First-principles data

Ga8Al2N4As5P (Pm) / r2SCAN / formation enthalpy -0.28 eV per atom
SrPdSb (I4₁md, #109) / SevenNet-l3i5 (machine-learned potential) / formation enthalpy -0.91 eV per atom
NiAuSn₆ (R3̄, #148) / HSE06 (remark: doubtful: it includes the strain energy of another functional's geometry) / formation enthalpy -0.01 eV per atom
Mo₂Pd₃ (I4/mmm, #139) / LDA (remark: doubtful: it includes the strain energy of another functional's geometry) / formation enthalpy -0.07 eV per atom
K₇NaO₄ (Imm2, #44) / PBEsol+D3 (remark: doubtful: it includes the strain energy of another functional's geometry) / formation enthalpy -1.07 eV per atom
Ta₂Mo₂S₃Se₅ (Cm, #8) / r²SCAN+D3(BJ) / formation enthalpy -0.95 eV per atom
WSe₃O₁₂ (C2, #5) / r2SCAN / formation enthalpy -0.66 eV per atom
NiAgSe₃ (C2/m, #12) / HSE06 (remark: doubtful: it includes the strain energy of another functional's geometry) / formation enthalpy -0.16 eV per atom
HfTaTi₂Se₈ (C2/m, #12) / rev-vdW-DF2 / formation enthalpy -1.11 eV per atom
ZrTiTaGe2 (Cmmm) / PBEsol / formation enthalpy -0.72 eV per atom
CaY₂Se₄ (Imma, #74) / HSE06 / formation enthalpy -2.17 eV per atom
Sc₂InGa₂N₅ (C2/m, #12) / PET-OMat-S (machine-learned potential) / formation enthalpy -0.69 eV per atom